Calculated properties

formula & theory & remark & result \\
\hline
one W atom on suspended single-layer h-BN with a 21.8° tilt GB made of 5-7 rings, B-B bonded & RPBE on r2SCAN+rVV10 geometries & not checked against measurements; assumes that the spin changes freely & out-of-plane diffusion barrier across the sheet from the top side, from the landing site 1.31 eV; penetration barrier from below, relative to the landing site 0.91 eV \\
one Pt atom on free-standing graphene with a divacancy whose 4 rim atoms are replaced by N & r2SCAN+rVV10 & not checked against measurements; the atom falls into the opening, which then holds it; leaving the opening costs more & penetration barrier through the sheet from the landing site 0.00 eV \\
single Li atom on freestanding pristine monolayer 1H-MoS$_{2}$ & r2SCAN+rVV10 & not checked against measurements & penetration barrier through the sheet from the landing site 4.26 eV \\
one Cs atom on substrate-free graphene with a hexagonal six-atom vacancy whose 6 undercoordinated edge atoms are exchanged for N & r2SCAN+rVV10 & not checked against measurements; leaving the opening costs more & penetration barrier through the sheet from the landing site 0.57 eV \\
single palladium atom on free-standing monolayer 1H-MoS$_{2}$ with O in place of both S atoms of one column & rev-vdW-DF2 on r2SCAN+rVV10 geometries & not checked against measurements & penetration barrier through the sheet from the landing site 4.95 eV \\
single Au atom on suspended single-layer GaSe with one V_Se in the top face & RPBE on r2SCAN+rVV10 geometries & not checked against measurements; the highest hop lies on one face, not in the crossing & out-of-plane diffusion barrier across the sheet from the top side, from the landing site 2.35 eV; penetration barrier from below, relative to the landing site 0.47 eV \\
single Nb atom on suspended single-layer GaS with one V_S in the top face & r2SCAN+rVV10 & not checked against measurements; the atom pulls one of the sheet's from its place; a trap on the path costs more to leave; from below, a trap on the path costs more to leave; leaving the opening costs more & out-of-plane diffusion barrier across the sheet from the top side, from the landing site 1.99 eV; penetration barrier from below, relative to the landing site 1.76 eV \\
one Co atom on free-standing graphene with a divacancy rebuilt as three pentagons and three heptagons & HSE06+rVV10 on r2SCAN+rVV10 geometries & not checked against measurements & penetration barrier through the sheet from the landing site 3.05 eV \\
one Ta atom on suspended single-layer 1H-MoTe$_{2}$ containing one Mo vacancy & r2SCAN+rVV10 & not checked against measurements; a trap on the path costs more to leave; leaving the opening costs more & penetration barrier through the sheet from the landing site 0.11 eV \\
Pt/1T-HfSe$_{2}$ monolayer with one upper-face Se monovacancy (one Pt atom, no substrate) & r2SCAN+rVV10 & not checked against measurements; leaving the opening costs more & out-of-plane diffusion barrier across the sheet from the top side, from the landing site 2.11 eV; penetration barrier from below, relative to the landing site 0.44 eV \\
single V atom on free-standing monolayer 1H-MoS$_{2}$ with one S of the top layer substituted by O & r2SCAN+rVV10 & not checked against measurements; assumes that the spin changes freely & out-of-plane diffusion barrier across the sheet from the top side, from the landing site 2.48 eV; penetration barrier from below, relative to the landing site 2.27 eV \\
single V atom on freestanding pristine monolayer 1H-TaS$_{2}$ & rev-vdW-DF2 & not checked against measurements & penetration barrier through the sheet from the landing site 2.91 eV \\
isolated Cr atom on suspended single-layer h-BN containing a V_B, strained 2% biaxially in tension & r2SCAN+rVV10 & not checked against measurements & penetration barrier through the sheet from the landing site 1.27 eV \\
one Fe atom on free-standing monolayer 1H-WSe2 with a vacancy of one W and three of its Se neighbours (cut from the upper face) & HSE06+rVV10 on r2SCAN+rVV10 geometries & not checked against measurements; the top is a crossing of two electronic states; assumes that the spin changes freely; leaving the opening costs more & out-of-plane diffusion barrier across the sheet from the top side, from the landing site 0.21 eV; penetration barrier from below, relative to the landing site 0.10 eV \\
single Ga atom on freestanding pristine monolayer 1T-PtS$_{2}$ & RPBE on r2SCAN+rVV10 geometries & not checked against measurements; a trap on the path costs more to leave & penetration barrier through the sheet from the landing site 2.80 eV \\
one Rh atom on free-standing monolayer 1T-HfS2 with one S vacancy in the upper face & rev-vdW-DF2 on r2SCAN+rVV10 geometries & not checked against measurements & out-of-plane diffusion barrier across the sheet from the top side, from the landing site 1.36 eV; penetration barrier from below, relative to the landing site 1.45 eV \\
one bismuth atom on an unsupported 1T-ZrS$_{2}$ monolayer with two sulfur vacancies, one on each side, at the closest possible distance & rev-vdW-DF2 on r2SCAN+rVV10 geometries & not checked against measurements; may not be converged; the empty opening is metastable; leaving the opening costs more & penetration barrier through the sheet from the landing site 1.65 eV \\
single Na atom on free-standing monolayer 1H-WSe$_{2}$ with one Se of the top layer substituted by O & HSE06+rVV10 on r2SCAN+rVV10 geometries & not checked against measurements & out-of-plane diffusion barrier across the sheet from the top side, from the landing site 5.66 eV; penetration barrier from below, relative to the landing site 5.18 eV \\
one In atom on free-standing pristine hexagonal bilayer SiO2 & r2SCAN+rVV10 & not checked against measurements & penetration barrier through the sheet from the landing site 1.29 eV \\
one Cu atom on free-standing monolayer 1T-PtSe2 with one Pt vacancy & r2SCAN+rVV10 & not checked against measurements; may not be converged; a trap on the path costs more to leave; from below, a trap on the path costs more to leave; leaving the opening costs more; this method shows no barrier at that structure & out-of-plane diffusion barrier across the sheet from the top side, from the landing site -0.11 eV \\
one Al atom on free-standing pristine monolayer 1H-MoS2, at 2% biaxial tension & HSE06+rVV10 on r2SCAN+rVV10 geometries & not checked against measurements & penetration barrier through the sheet from the landing site 2.47 eV \\
lone Fe adatom on a suspended h-BN sheet, one layer thick, with a tetravacancy of one N and its three neighbours, its 6 edge atoms each saturated with one H & HSE06+rVV10 on r2SCAN+rVV10 geometries & not checked against measurements & penetration barrier through the sheet from the landing site 0.79 eV \\
single Ni atom on free-standing pristine h-BN monolayer & RPBE on r2SCAN+rVV10 geometries & not checked against measurements & penetration barrier through the sheet from the landing site 4.95 eV \\
one Ni atom on free-standing monolayer 1T-PtSe2 with one Se vacancy in the upper face & rev-vdW-DF2 on r2SCAN+rVV10 geometries & not checked against measurements; this method shows no barrier at that structure & penetration barrier from below, relative to the landing site -0.03 eV \\